Simulation summary

formula	space group	case	method	remark	result
oxygen vacancy near the a-HfO<sub>2</sub>/a-SiO<sub>2</sub> interface	-	2.7 Å into the amorphous HfO2 from interface 1, total charge +2, reaction: H in the O vacancy + H on a nearby anion → the vacancy + H2	r²SCAN + harmonic transition-state theory	one path at one site in one model; only H's modes are counted; no tunnelling; not checked against measurements	k<sub>H</sub>/k<sub>D</sub> for the forward reaction at 125 °C 3.3; k<sub>H</sub>/k<sub>D</sub> for the forward reaction at 400 °C 2.1; KIE (k<sub>H</sub>/k<sub>D</sub>) of the reverse reaction at 125 °C 2.8; KIE (k<sub>H</sub>/k<sub>D</sub>) of the reverse reaction at 400 °C 2.2
alpha-Al<sub>2</sub>O<sub>3</sub>	-	defect pair of substitutional silicon on the aluminum site and hydrogen in an interstitial position, charge 0, atom: O with 1 Si at 1.75 Å and 3 Al at 1.91 to 2.05 Å, 1.8 Å from the defect	r²SCAN	-	QTAIM atomic charge of O in the ground state -1.67 e; change in O Bader charge relative to the perfect crystal 0.00 e
Al adatom on Al/Au-terminated fluorite AuAl2(110)	-	bulk-terminated surface	PBEsol + transition-state theory with r²SCAN vibrations	the same calculation in r2SCAN missed its lab check on pure metals' adatoms; this ideal face wouldn't be stable in equilibrium	log10 of the surface-defect hopping diffusivity in cm²/s at 300 °C, parallel to [-110] -6.2
CH<sub>3</sub>OH* → CH<sub>2</sub>OH* + H* step on the Si-terminated IrSi(011) slab (axes b < a < c)	-	-	r²SCAN+rVV10//rev-vdW-DF2	the same calculation in rev-vdW-DF2 missed its lab check	activation energy from the adsorbed reactant 1.56 eV; apparent activation barrier, referenced to the gas-phase reactant 0.36 eV
non-crystalline InGaZnO<sub>4</sub> formed by cooling at 270 kelvin per picosecond	-	In atom (bonded to 6 O; to 5 O without the defect; 3.50 Å from the defect) at an O vacancy holding two H (charge +2; as one H on metal and a hydroxyl; the missing O was bonded to 2 Ga and 1 Zn; nearest metals Ga at 1.8 Å, Zn at 1.9 Å, Ga at 2.4 Å, In at 2.8 Å and Zn at 3.6 Å)	r²SCAN	not checked against measurements; a learned potential made the glass; includes a lasting rearrangement of the glass; without the cell's charged background, about 0.2 eV higher per unit of positive charge; with the core hole its sign may differ	In 1s XPS binding energy shift (initial-state approximation) referenced to the mean of all In sites in the defect-free film -0.04 eV; change in the atom's initial-state In 1s binding energy on introducing the defect -0.37 eV
Mo(110) (clean surface)	-	reaction Mo(NtBu)2(NMe2)2 → Mo(NtBu)(NMe2)2* + NtBu* (Mo(NtBu)2(NMe2)2 = bis(tert-butylimido)bis(dimethylamido)molybdenum) at a full inhibitor layer of ethanol (bound by EtOH → C2H5O* + ½ H2; 5.9 per nm²), less one molecule per cell,, lateral cell area: 1.54 nm²	optB88-vdW//r²SCAN+rVV10	not checked against measurements; a higher saddle may lie on the way; a lower path may exist; from a constrained structure, not a true saddle; the reference layer relaxed to a lower form	transition-state energy relative to the separated reactants 3.13 eV; activation energy from the adsorbed state 4.11 eV; inhibitor-induced shift in transition-state energy (inhibited minus uninhibited surface, each at its best site) 7.35 eV
H solute at the Ir(111)∥bcc-Ta(110) CSL interface	-	one impurity atom per 0.77 nm², near-coincidence match of 6:5 surface cells, in-plane rotation 19.5°, misfit accommodated by straining the tantalum 0.8% and -1.3%	RPBE	the same calculation in r2SCAN missed its lab check; an idealized interface, with no sites tried inside the Ta; the conductor would break within itself first	free-surface minus interface segregation energy per solute atom (Rice-Wang, negative = embrittling), with the solute on the Ir fracture surface -0.30 eV
Ru(0001) (clean surface)	-	bis(ethylbenzene)molybdenum adsorbed, lateral cell area: 1.01 nm²	transition-state theory on optB88-vdW//r²SCAN+rVV10	not checked against measurements; a structure isn't fully relaxed; crowded by its periodic images; the adsorbed molecule has a nearly broken bond	Arrhenius activation energy of molecular desorption at 250 °C 2.81 eV; common logarithm of k<sub>des</sub> in s⁻¹ for the molecularly adsorbed species leaving intact at 150 °C -15.0; common logarithm of k<sub>des</sub> in s⁻¹ for the molecularly adsorbed species leaving intact at 250 °C -8.5; common logarithm of k<sub>des</sub> in s⁻¹ for the molecularly adsorbed species leaving intact at 350 °C -4.2; common logarithm of k<sub>des</sub> in s⁻¹ for the molecularly adsorbed species leaving intact at 450 °C -1.1
amorphous 1:3:2 indium-gallium-zinc oxide	-	Ga atom (bonded to 4 O; 3.79 Å from the defect) at an O vacancy (charge +2; the missing O was bonded to 2 In and 1 Zn; nearest metals In at 2.2 Å, In at 2.5 Å, Zn at 2.7 Å, Ga at 3.4 Å and Ga at 3.5 Å)	r²SCAN	such values missed their lab check; a learned potential made the glass; includes a lasting rearrangement of the glass; the sign means little, as η is near 1	gallium-71 quadrupolar coupling C_Q -18.9 MHz; asymmetry parameter η of the electric field gradient tensor 0.98
amorphous HfO<sub>2</sub> with 6.7 OH/nm²	-	reaction [C2H5S]* + HfCl4 → Cl* + [C2H5S]HfCl3 at a full inhibitor layer of ethanethiol (bound by EtSH + OH* → C2H5S* + H2O; 3.3 per nm²), less one molecule per cell,, lateral cell area: 1.19 nm²	ωB97M-V//r²SCAN+rVV10	not checked against measurements; from a constrained structure, not a true saddle; one patch of a glass that a learned potential made; the true top may be higher	transition-state energy relative to the separated reactants -1.13 eV; activation energy from the adsorbed state 1.21 eV
zinc-blende InP	F-43m	interstitial Al	r²SCAN+rVV10 with HSE06 band edges + a hydrogenic model with r²SCAN's band mass	a lower state may be missing	trap level E<sub>t</sub> − E<sub>v</sub> (+/0) 1.41 eV; trap depth E<sub>c</sub> − E<sub>t</sub> (+/0) 0.01 eV
thermal ALD of Ni2Si on Ni-terminated δ-Ni2Si(100) (axes b < a < c) from Ni(CH2CHCH2)Cp, then SiH3CH3	-	doses: 10 Pa for 2 s then 100 Pa for 10 s, with 5 s purges	a mean-field microkinetic model on optB88-vdW//rev-vdW-DF2 (worse than guessing on published processes)	this model missed its lab check; growth from the precursor alone may be false; the precursor already loosens a ligand as it lands; the model has no sink for the precursor's carbon, so any that stays limits growth; saturation is unsure, as dense layers rebuild the surface; no growth of Ni2Si, with solid C favoured; that may be false, as this functional puts deposition too far uphill	net growth per cycle (GPC) of Ni at 200 °C 0.00 atoms/nm²; net growth per cycle (GPC) of Si at 200 °C 0.00 atoms/nm²; net growth per cycle (GPC) of Ni at 300 °C 0.00 atoms/nm²; net growth per cycle (GPC) of Si at 300 °C 0.00 atoms/nm²; net growth per cycle (GPC) of Ni at 400 °C 0.00 atoms/nm²; net growth per cycle (GPC) of Si at 400 °C 0.00 atoms/nm²
O vacancy in an O-enriched stack of monoclinic HfO<sub>2</sub>(010) between Mo(110) electrodes, 5.6 extra O per nm²	-	1.7 Å from the outermost atomic plane of the electrode at interface 2, coordinated by 2 Hf and 2 Mo, 9.4×10¹³ cm⁻²	HSE06	one site in one model	number of electrons the electrode gains from the defect, from Bader analysis 0.91
addition reaction RuOF<sub>4</sub> + CH<sub>3</sub>OH → Ru(CH<sub>3</sub>O)(OH)F<sub>4</sub> in the gas phase	-	-	ωB97X-D3(BJ)	spin-contaminated	molar reaction entropy Δ<sub>r</sub>S at T = 298 K and p = 1 bar -128.9 J/(mol K); ZPE contribution to the enthalpy of reaction -6.2 kJ/mol
[Co(NCS)(H<sub>2</sub>O)<sub>5</sub>]⁺ dissolved in water	-	octahedral, quartet, ligand bound by 1 N; ligand, in any protonation state: thiocyanate	ωB97M-V/SMD//B3LYP-D4 with no outer waters	-	Co–N(ligand) WBI 0.26; Co–O<sub>w</sub> Wiberg bond index (min) 0.14; max Wiberg BO for Co–aqua bonds 0.15
Si(110):H with one H on every top-layer Si atom, plus 9.6 adsorbed H per nm²	-	lateral cell area of 1.25 nm²	r²SCAN+rVV10	a rebuilt layer, which a real surface needn't reach; from a provisional projection	mean ICOHP of the intact Si–Si back bonds before modification, for surface Si bonded to 1 H of the added atoms -5.54 eV; mean ICOHP of the intact Si–Si back bonds after modification, for surface Si bonded to 1 added H -5.59 eV
CH<sub>2</sub>CHCCH* on Ir(211)	-	-	r²SCAN+rVV10//rev-vdW-DF2	the same calculation in rev-vdW-DF2 missed its lab check	adsorption energy E<sub>ads</sub> (negative = bound) -4.81 eV; E<sub>f</sub> (vs. CH<sub>4</sub>(g), H<sub>2</sub>(g)) 2.82 eV
regular C-C bond with added H near the interface of SiO2 on the polar faces of 4H-SiC (model 4)	-	1.1 Å inside 4H-SiC from interface 1, SiO<sub>2</sub>/4H-SiC on the (0001) Si face	TASK	one site in one model; the passivant doesn't stay bonded at the defect; the defect moves or rebonds away from this site; the same calculation in HSE06 missed its lab check	+1/0 CTL referenced to the 4H-SiC VBM 0.96 eV; 0/-1 CTL referenced to the 4H-SiC VBM 1.98 eV
the reaction Pt(MeCp)(CH3)* → Pt(MeCp)* + CH3* on Si-terminated PtSi(011) (axes b < a < c)	-	-	rev-vdW-DF2	-	Pt-C bond length in the transition state (breaking bond) 2.20 Å; TS imaginary mode frequency with a frozen slab (absolute value) 30 cm-1; Bader charge on the adsorbate in the transition state (net) -1.03 e; zero-point energy correction to the forward activation energy -0.04 eV
the gas-phase silylation Ni(acac)2 + Si2H6 → Ni(SiH3)(acac) + SiH3OC(CH3)(CHC(CH3)(O))	-	acac: acetylacetonate	transition-state theory with Eckart tunneling on ωB97M-V//ωB97X-D3(BJ)	not checked against measurements; a ground state's spin is unsure	log₁₀ of the rate coefficient in cm³ molecule⁻¹ s⁻¹ at 100 °C in the high-pressure limit -27.7; log₁₀ of the rate coefficient in cm³ molecule⁻¹ s⁻¹ at 200 °C in the high-pressure limit -25.2; log₁₀ of the rate coefficient in cm³ molecule⁻¹ s⁻¹ at 300 °C in the high-pressure limit -23.5; log₁₀ of the rate coefficient in cm³ molecule⁻¹ s⁻¹ at 400 °C in the high-pressure limit -22.3
Rh in place of one Cu atom 1.0 Å below the Al-terminated θ-CuAl2(001) surface	-	-	RPBE on rescaled rev-vdW-DF2 geometries	the same calculation in rev-vdW-DF2 missed its lab check on pure metals	energy to replace one copper atom with rhodium using the elemental solids as reservoirs -1.87 eV; segregation energy ΔE<sub>seg</sub> referenced to a like site 3.5 Å beneath the surface (negative values favour this site) -0.11 eV
amorphous InGaZn<sub>4</sub>O<sub>7</sub> with an amorphous Al<sub>2</sub>O<sub>3</sub> overlayer	-	Al atom (bonded to 4 O at 1.70 to 1.80 Å; 1.8 Å from the defect's centre; 3.3 Å into the amorphous Al2O3 from the interface) at an O vacancy (charge +2; 5.1 Å into the amorphous Al2O3 from the interface) in a stack	PBEsol ΔSCF on HSE06 geometries	atoms' shifts narrowly missed their lab check; one small model of the interface; includes a wider rearrangement of the stack; the frozen core made Al's shifts 12% off in test molecules	E<sub>B</sub> − ⟨E<sub>B</sub>⟩ for Al 2p (average taken inside the amorphous Al<sub>2</sub>O<sub>3</sub> without the defect) 0.63 eV; initial-state term of the Al 2p XPS chemical shift, measured from the mean peak position within the amorphous Al<sub>2</sub>O<sub>3</sub> layer of the model without the defect 0.60 eV; Al 2p binding energy shift arising from final-state effects, relative to the average line inside the amorphous Al<sub>2</sub>O<sub>3</sub> in the absence of the defect 0.03 eV
amorphous SiO2 of low density	-	one CH4 molecule, at one cell's bottleneck, in a ring of 9 Si and 9 O atoms, centred 2.62 Å from the nearest atom of the undisturbed glass, closest contact H to O 2.24 Å	r²SCAN+rVV10	not checked against measurements; the glass is a bond-switching model	bottleneck energy of the easiest permeation path through the glass, relative to the permeant in vacuum 0.03 eV; overall diffusion barrier along the optimal minimum-energy path (MEP) through the glass, referenced to the lowest-energy site 0.31 eV; zero-point vibrational energy correction to the permeation barrier height 0.07 eV
the reaction NiCl* → Ni* + Cl* on Al/Ni-terminated NiAl(110) precovered with 7.5 Al(CH3) per nm²	-	0.94 nm² cell	optB88-vdW//rev-vdW-DF2	the same calculation in rev-vdW-DF2 missed its lab check on clean surfaces' barriers; the barrier may be too high, as the path starts above the reactants' lowest state; the layer rearranges into a higher form than its reference, and a lower one may exist; a reactant or product has no intact minimum	TS energy shift, covered minus clean surface, gas-referenced 0.40 eV
RuCp2 adsorbed on Ge(100)-(2×1), with one OH and one H on each dimer, and every OH on the same side of the row	-	molecular adsorbate, areal density 0.78 nm⁻²	r²SCAN+rVV10	-	deformation energy of the surface 0.06 eV; molecular deformation energy on adsorption 0.02 eV; interaction energy of the deformed adsorbate and surface -0.77 eV; change in nonlocal dispersion energy on adsorption -0.43 eV
argutite (GeO<sub>2</sub>)	-	defect pair of substitutional aluminum on the germanium site and an oxygen monovacancy, in the q = +1 charge state	r²SCAN	such values missed their lab check	defect-induced change in the 1s binding energy of one oxygen atom 1.8 Å from the center of the defect (initial-state model, relative to the perfect crystal) 0.38 eV; O 1s binding-energy shift from the defect-free crystal in the initial-state approximation (average of 2 atoms 2.0 Å from the defect center) -0.07 eV; defect-induced change in the 1s binding energy of one oxygen atom 2.2 Å from the center of the defect (initial-state model, relative to the perfect crystal) -0.27 eV; defect-induced change in the 2p binding energy of one germanium atom 2.5 Å from the center of the defect (initial-state model, relative to the perfect crystal) 0.73 eV; defect-induced change in the 1s binding energy of one oxygen atom 2.8 Å from the center of the defect (initial-state model, relative to the perfect crystal) -0.27 eV; oxygen 1s initial-state chemical shift in binding energy, referenced to the perfect lattice and averaged over the 2 atoms in the lower-valued of 2 distinct sets lying 2.9 Å from the centre of the defect 0.53 eV
C–K pair (neutral atoms, isolated)	-	lowest electronic state found, head-on collision, vs. center-of-mass energy	scalar-relativistic PBE0	not checked against measurements	minimum internuclear distance at a collision energy of 1000 eV 0.3173 Å; minimum internuclear distance at a collision energy of 3000 eV 0.1882 Å
gas-phase dissociative electron attachment e⁻ + SiMeF2 → SiMeF + F⁻	-	-	ωB97M-V//ωB97X-D3(BJ)	not checked against measurements	thermodynamic threshold energy at 0 K 1.68 eV
an interstitial O2 molecule in amorphous In-Ga-Zn oxide (In:Ga:Zn = 5:1:6)	-	at a site beside a void where it rests at charge 0 as a triplet O2 molecule, with O bonded to Zn at 2.41 Å, and O bonded to Zn at 2.44 Å, Zn at 2.47 Å, Fermi level at the conduction band minimum, against O2 gas	DD-PBE0	a learned potential made the glass; not checked against measurements, and a related check on crystals missed; without dispersion; one site in one model	E<sub>form</sub>, charge state 0 1.37 eV; E<sub>form</sub>, charge state -1 0.39 eV; E<sub>form</sub>, charge state -2 0.00 eV
polar Pca2₁ phase of HfO<sub>2</sub> with 6.25 cat.% Y and compensating vacancies on 1.56% of O sites	-	(111) thin film under +3% biaxial strain, one quasirandom Hf<sub>30</sub>Y<sub>2</sub>O<sub>63</sub> supercell	r²SCAN+rVV10	-	mean BEC of Y 3.94 e; mean BEC of Hf 5.17 e; mean BEC of O -2.59 e
the Ta adatom on Al/Ta-terminated D022 Al3Ta(112)	-	ideal cut	RPBE	the same calculation in r2SCAN missed its lab check on pure metals' adatoms; its lowest form is Ta on Al's site plus Al adatom; a lower path may exist; uses lower magnetic states in which it wasn't relaxed	TS energy across [11-1] relative to the unreconstructed defect 0.52 eV
C	Fd-3m	Pd on C's site, charge +1, 1 unpaired electron, no free-carrier scattering	HSE06 (partly with r²SCAN force constants) + T-matrix and Boltzmann transport	the same calculation in r2SCAN missed its lab check on dopants that give free carriers; leaves out scattering by the defect's spin or reorientation; rough, as its spin state depends on the k-points	defect concentration giving Δκ<sub>L</sub>/κ<sub>L</sub>,0 = −10% at 300 K 1e+18 cm^-3; defect concentration giving Δκ<sub>L</sub>/κ<sub>L</sub>,0 = −50% at 300 K 1.4e+19 cm^-3